Computed values

formula & case & functional & remark & segregation-induced change in GB specific resistance [fΩ m²] & specific resistance [fΩ m²] & electron reflection coefficient R (mean) [%] & specific Landauer conductance (per unit area) [×10¹⁵ S/m²] \\
\hline
N at the symmetric Σ3 (111)[1$\bar{1}$0] tilt GB in body-centered cubic W & interstitial solute, 1.44×10¹⁴ atoms/cm² & PBEsol + Landauer transport & the same calculation in r2SCAN missed its lab check on pure metals' clean boundaries; may not be converged & -0.14 & 1.27 & 54.2 & 0.4252 \\